Calculated properties

| crystal | system | method | remark | magnetic moment from the spin density inside the F's atomic spheres at a simulation time of 42.93 fs [μB] | magnetic moment from the spin density inside the F's atomic spheres at a simulation time of 49.37 fs [μB] | magnetic moment from the spin density inside the F's atomic spheres at a simulation time of 57.42 fs [μB] | magnetic moment from the spin density inside the F's atomic spheres at a simulation time of 65.81 fs [μB] | magnetic moment from the spin density inside the F's atomic spheres at a simulation time of 74.47 fs [μB] |
|---|---|---|---|---|---|---|---|---|
| aminated monoclinic HfO2(001), with 3.8 bridging NH2 and 3.8 bridging OH per nm², then modified (added HF: 0.9 per nm²) | recoil ejection of F from the surface, individual trajectory of fluorine recoiling perpendicularly outward from 1.60 Å below the slab's highest atom, initial kinetic energy 10.18 eV, 2 F–Hf bonds to the surface, 0 K, 1.06 nm² cell | r2SCAN molecular dynamics | the fragment may still share charge with the slab where its flight was stopped | 0.00 | 0.00 | 0.00 | 0.00 | 0.18 |